Calculated properties

formula & symmetry & theory & result & experiment \\
\hline
Al2 C1 S1 & P-4m2 & r2SCAN shifted to the HSE06 gap & refractive index in the long-wavelength limit 2.45; high-frequency dielectric constant 6.01; refractive index at 589 nm 2.57; long-wavelength birefringence 0.051; birefringence Δn at 589 nm 0.044; direct absorption onset at α = 1 μm⁻¹ 2.81 eV & - \\
orthorhombic-I ZrO2 & - & r2SCAN shifted to the HSE06 gap & refractive index in the long-wavelength limit 2.15; high-frequency dielectric constant 4.64; refractive index at 589 nm 2.20; long-wavelength birefringence 0.059; birefringence Δn at 589 nm 0.064; Abbe number 40 & ZrO2 (baddeleyite, P21/c): size of the birefringence 0.07 (greatest minus least index); ZrO2 (phase not stated): refractive index 2.19 (average index), electronic permittivity 4.84 \\
Ga2 P1 Sb1 & I-42d & r2SCAN shifted to the HSE06 gap & refractive index in the long-wavelength limit 3.36; high-frequency dielectric constant 11.3; refractive index at 589 nm 4.02; long-wavelength birefringence 0.012; birefringence Δn at 589 nm 0.003; direct absorption onset at α = 1 μm⁻¹ 1.75 eV & - \\
C14H18Ag2I4N2 & P-1 & r2SCAN+rVV10 shifted to the HSE06 gap & refractive index in the long-wavelength limit 1.91; high-frequency dielectric constant 3.66; refractive index at 589 nm 2.00; long-wavelength birefringence 0.164; birefringence Δn at 589 nm 0.198; direct absorption onset at α = 1 μm⁻¹ 2.74 eV & - \\